cubic TiTaFeCo (#216); MACE-MPA-0 (machine-learned potential); longitudinal wave speed c<sub>L</sub> in a polycrystal 4.943 km s⁻¹; transverse wave speed c<sub>T</sub> in a polycrystalline solid 2.265 km s⁻¹; Θ<sub>D</sub> (elastic) 316.6 K
rock-salt MgSe (Fm-3m); PBEsol; E<sub>onset</sub> (α = 10 μm⁻¹) 3.598 eV; reflectance at 589 nm 24.00 %; refractive index at 589 nm 2.921; imaginary part of the refractive index at 589 nm 0.000; refractive index at 193 nm 2.371; imaginary part of the refractive index at 193 nm 2.092; vs experiment: refractive index = 2.44 (rock salt, at 589 nm)